Calculated properties

compound & space group & theory & single-crystal elastic constant C44 [GPa] & Poisson's ratio ν$_H$ in the Hill approximation & longitudinal sound speed in the polycrystalline material [km/s] & transverse acoustic velocity v$_T$ in polycrystalline form [km/s] & θ$_D$ from elastic constants [K] \\
\hline
rhombohedral Hg$_4$SSe$_2$Te & R3m & PET-MAD-S 1.6 (machine-learned potential) & 10.79 & 0.367 & 2.835 & 1.299 & 139.9 \\